- BaScAu (space group P4/nmm, No. 129): r²SCAN volume 30.1 Å³/atom
- Fe<sub>5</sub>Co<sub>4</sub>Ge (space group C2/m, No. 12): r²SCAN volume 11.6 Å³/atom
- La8Ge5Te (space group I-4), Pb substituting for Ge (site 1 of 2), 1 in 10: optPBE-vdW substitution energy 0.67 eV
- Bi<sub>3</sub>SbO<sub>6</sub> (space group Pc, No. 7): r²SCAN (remark: doubtful: it includes the strain energy of another functional's geometry) energy of formation -1.33 eV/atom